1. monoclinic Ti8C3N2 (C2/m), neutral carbon vacancy defect (Vac(C)) (site 1 of 2), 26-atom cell: LDA near-Fermi-level density of states (DOS, window half-width ≈ 0.4 eV) 0.616 states/eV per atom
2. orthorhombic Y2Ir3GaSi4 (C222): TM near-Fermi-level density of states (DOS, window half-width ≈ 0.4 eV) 0.481 states/eV per atom
3. monoclinic V11Ru (C2/m): r2SCAN near-Fermi-level density of states (DOS, window half-width ≈ 0.4 eV) 1.296 states/eV per atom
4. purple plague (AuAl2) (Fm-3m), iridium replacing aluminum (Ir(Al)), 1 in 16: N12 near-Fermi-level density of states (DOS, window half-width ≈ 0.4 eV) 0.353 states/eV per atom
5. Mo2CrIr5 (Amm2), neutral C interstitial, 32-atom cell: HSEsol near-Fermi-level density of states (DOS, window half-width ≈ 0.4 eV) 0.470 states/eV per atom
6. tetragonal cobalt distannide (I4/mcm), antimony replacing tin (Sb(Sn)), 25% Sb: MS-B86bl near-Fermi-level density of states (DOS, window half-width ≈ 0.4 eV) 0.544 states/eV per atom
7. Y2RhSi3 (P63/mmc), Lu substituting for Y (next to 12 Si), 1 in 8: PBEsol near-Fermi-level density of states (DOS, window half-width ≈ 0.4 eV) 0.309 states/eV per atom
8. cubic YRhPdIn (F-43m), neutral palladium vacancy defect (Vac(Pd)), 32-atom cell: PBEsol near-Fermi-level density of states (DOS, window half-width ≈ 0.4 eV) 0.599 states/eV per atom
9. tetragonal ScZrTi2P2 (I4mm): WC near-Fermi-level density of states (DOS, window half-width ≈ 0.4 eV) 0.744 states/eV per atom
10. monoclinic Pb2Si7C (Cm): HSE06 near-Fermi-level density of states (DOS, window half-width ≈ 0.4 eV) 0.122 states/eV per atom
11. rhombohedral Y3Fe8Ni (R-3m), neutral iron vacancy defect (Vac(Fe)) (7-fold site), 36-atom cell: HISS (remark: doubtful: the cells may be in different spin or electronic states, so their differences needn't come from the stated change) near-Fermi-level density of states (DOS, window half-width ≈ 0.4 eV) 0.361 states/eV per atom, spin polarization around the Fermi energy -16.09 %, cell spin magnetic moment 56.6 μ_B
12. orthorhombic Pd2CdIn5 (Amm2): r2SCAN near-Fermi-level density of states (DOS, window half-width ≈ 0.4 eV) 0.335 states/eV per atom
13. HfTa5W6 (C2/m), neutral Ta vacancy (site 1 of 3), 24-atom cell: mBEEF near-Fermi-level density of states (DOS, window half-width ≈ 0.4 eV) 0.935 states/eV per atom
14. tetragonal La2Fe2GeSi (P4mm): LDA near-Fermi-level density of states (DOS, window half-width ≈ 0.4 eV) 0.923 states/eV per atom
15. tetragonal TiMnRh2 (P4/mmm), neutral titanium vacancy defect (Vac(Ti)), 32-atom cell: PBEsol near-Fermi-level density of states (DOS, window half-width ≈ 0.4 eV) 0.571 states/eV per atom, spin polarization around the Fermi energy 37.73 %, cell spin magnetic moment 37.11 μ_B, largest atomic spin magnetic moment 3.827 μ_B
16. CaZnIn (P31m): PBEsol near-Fermi-level density of states (DOS, window half-width ≈ 0.4 eV) 0.572 states/eV per atom
17. orthorhombic Au7CuIn2Sb2 (Fmmm): r2SCAN near-Fermi-level density of states (DOS, window half-width ≈ 0.4 eV) 0.378 states/eV per atom
18. trigonal Pt2InS3 (P-3m1), cadmium replacing indium (Cd(In)), 25% Cd: r2SCAN near-Fermi-level density of states (DOS, window half-width ≈ 0.4 eV) 0.233 states/eV per atom
19. W2TiMoS8 (P3m1): vdW-DF3-opt1 near-Fermi-level density of states (DOS, window half-width ≈ 0.4 eV) 0.144 states/eV per atom
20. tetragonal Pd9Au2Zn (P4/mmm), neutral interstitial nitrogen (N(i)), 24-atom cell: r2SCAN+D3(BJ)+SOC (remark: doubtful) near-Fermi-level density of states (DOS, window half-width ≈ 0.4 eV) 0.800 states/eV per atom
21. monoclinic La2Ni (C2/m): HSE06 near-Fermi-level density of states (DOS, window half-width ≈ 0.4 eV) 0.933 states/eV per atom
22. Y3Pd2Cu (P-3m1), Ag substituting for Pd (site 3 of 3), 1 in 12: PBEsol near-Fermi-level density of states (DOS, window half-width ≈ 0.4 eV) 0.687 states/eV per atom
23. cubic V3Cr5 (Im-3m): r2SCAN near-Fermi-level density of states (DOS, window half-width ≈ 0.4 eV) 0.766 states/eV per atom
24. hexagonal Zr3Ti3Sn2Si (P-62m), antimony replacing tin (Sb(Sn)), 25% Sb: vdW-DF3-opt1 near-Fermi-level density of states (DOS, window half-width ≈ 0.4 eV) 0.591 states/eV per atom